DFT results

| Crystal | Space group | System | Functional | Remark | Result |
|---|---|---|---|---|---|
| LiNbOsPb | F-43m, no. 216 | - | N12 | - | bulk modulus B<sub>0</sub> 167 GPa |
| Mg5In | R32 | - | DFT-PBEsol | - | ρλ product along [001] 9.895 10⁻¹⁶ Ω m² |
| YWN<sub>3</sub> | R3c, no. 161 | -1% [11-20] uniaxial strain | DFT-HSE06 | - | calculated energy band gap 2.41 eV |
| MgRuGa | Pmmm, no. 47 | - | DFT (LDA) | - | electronic density of states near the Fermi level (within about 0.2 eV) 0.581 states/eV per atom; Fermi-surface average of v<sub>F</sub> 4.454 10⁵ m/s |
| Cu4SSeTe2 | P3m1 | - | DFT-r2SCAN | - | lattice parameter a 3.843 angstrom; unit-cell parameter c 13.44 angstrom; density 5.992 g/cm3; ⟨d<sub>NN</sub>⟩ 2.362 angstrom; min. Se–1NN distance 2.308 angstrom; longest center-to-vertex distance in the Se coordination polyhedron 2.387 angstrom |
| HfSeH2 | R3m | - | DFT-r2SCAN | without LO-TO splitting | highest-frequency Γ mode without LO–TO splitting 1396 1/cm |
| SiPt | Pm-3m, no. 221 | - | rev-vdW-DF2 | - | electronic density of states near the Fermi level (within about 0.4 eV) 0.396 states/eV per atom |
| Ca<sub>2</sub>Sn<sub>4</sub>Se<sub>5</sub>S | Cmmm, no. 65 | - | PET-OMat-S (machine-learned potential) | - | enthalpy of formation -0.96 eV per atom |
| Cs<sub>2</sub>LiOCl | P4/mmm, no. 123 | - | DFT-r2SCAN | doubtful | orientationally averaged effective hole mass (harmonic average) 1.340 m_0 |
| ZnZrF<sub>6</sub> | R-3, no. 148 | -0.8% [0001] uniaxial strain | DFT-PBEsol | - | cell volume per atom 16.2 Å³/atom |
| Pb2Cd2SeSTe2 | Pm | - | PET-MAD-S 1.6 (machine-learned potential) | - | bulk modulus B<sub>0</sub> 43 GPa |
| Sr<sub>4</sub>SbBiO | I4mm, no. 107 | - | optPBE-vdW | - | orientationally averaged effective hole mass (harmonic average) 0.247 m_0 |
| CdScSe2 | P4/mmm | - | DFT (LDA) | - | cell volume per atom 21.0 Å³/atom |
| SrBe<sub>2</sub>P<sub>2</sub> | I4/mmm, no. 139 | - | DFT-HSE06 | - | calculated lowest direct band-gap energy E<sub>dir</sub> 1.509 eV |
| RhCu<sub>2</sub>In | Cmmm, no. 65 | - | r2SCAN+D3(BJ)-ATM | - | calculated energy band gap 0.00 eV |
| TiPd<sub>2</sub>Cu | I4/mmm, no. 139 | fixed HfPd<sub>2</sub>Cu cell | HISS+SOC | - | calculated energy band gap 0.00 eV |
| GaInNAs | Pmn21 | - | DFT-r2SCAN | without LO-TO splitting | highest-frequency Γ mode without LO–TO splitting 575 1/cm |
| Ca2CdSbBi | Cmc21 | on the lattice of Ca2MgSbBi | r2SCAN+D4 | - | calculated energy band gap 0.44 eV |
| Cr2Tl | I4/mmm | - | DFT-r2SCAN | - | enthalpy of formation 0.79 eV per atom |
| kesterite-type MgCu<sub>2</sub>SnSe<sub>4</sub> | - | - | SevenNet-0 (machine-learned potential) | - | enthalpy of formation -0.52 eV per atom |
| TaNi<sub>6</sub>Cd | P4/mmm, no. 123 | - | r2SCAN+rVV10 | - | cell volume per atom 12.1 Å³/atom |
| Ti<sub>3</sub>W<sub>2</sub> | R-3m, no. 166 | - | EAM (force field) | without LO-TO splitting | highest-frequency Γ mode without LO–TO splitting 312 1/cm |
| MoPt2 | Immm | +1.6% biaxial strain in the (100) plane, other dimensions held | MEAM (force field) | - | lowest optical-branch frequency at the BZ center (negative for an imaginary mode) 54.16 1/cm |
| BiGaO3 | Pcca | +1.5% biaxial strain in the (010) plane, other dimensions held | DFT-PBEsol | - | strain energy per atom 3.468 meV/atom; half-trace of the in-plane stress tensor (compression negative) 2.591 GPa |